DFT results

[transition-state theory on PBEsol with r2SCAN+rVV10's prefactor] single Al adatom at a B-type step on Al(111) with 50% Ni in the edge row, at every other site (remark: the same calculation in r2SCAN+rVV10 missed its lab check on barriers; a lower route may have been missed; the adatom is metastable, as it's lower once it enters or rearranges the surface; probably depends on the cell's size; the clean slab's structure differs between functionals; the added element's arrangement is assumed; only a scale, as the barrier is under 3 kT): rate per path of descending the step by exchange (25 °C) = 1.2e+12 s⁻¹, rate per path of descending the step by exchange (100 °C) = 1.4e+12 s⁻¹, rate per path of descending the step by exchange (250 °C) = 1.9e+12 s⁻¹, rate per path of descending the step by exchange (400 °C) = 2.2e+12 s⁻¹